Computed values

Y,Nb:HfO₂, orthorhombic Pbcn, 3.12% Y + 3.12% Nb on cation sites, zero stress, one Hf₃₀YNbO₆₄ special quasirandom structure (SQS) by r²SCAN+rVV10 (remark: not checked against measurements) => calculated electronic band gap (counting any defect levels) 4.1 eV
alpha-GeTe in R3m, strontium atom occupying a germanium lattice site, atoms exchanged with reservoirs of the pure elements by rev-vdW-DF2 with HSE06 band edges (remark: not checked against measurements) => defect formation energy E^f for a mid-gap Fermi level -2.49 eV, lowest-formation-energy charge state at midgap 0.00 e
proton bound to O at the 180° domain wall on (100) in tetragonal BaTiO3, biaxially clamped to SrTiO₃ along a and b, defect charge state +1, located at (0, 0.5, 0.5) of the paraelectric parent cell, periodic wall area 65 Å² per defect, wall moved without bending by PBEsol on r²SCAN+rVV10 geometries (remark: not checked against measurements) => barrier to domain-wall motion in the defect-free reference, same wall area 0.307 eV
a-Al₂O₃ with OH coverage of 7.2 nm⁻², O atom (bonded to C and Ti; accepting an H bond from O; one of 3 alike) of intact adsorbed Ti(OMe)4, at a coverage of 0.90/nm² by PBEsol ΔSCF on r²SCAN+rVV10 geometries (remark: its lab check passed, but had no case like this; one small patch, and a learned potential made the glass; the surface is metastable, as it has a lower form) => O 1s BE (vs. E_vac of the adsorbate-free surface, one-point calibration to experiment) 537.17 eV, XPS chemical shift of O 1s from the substrate component 1.13 eV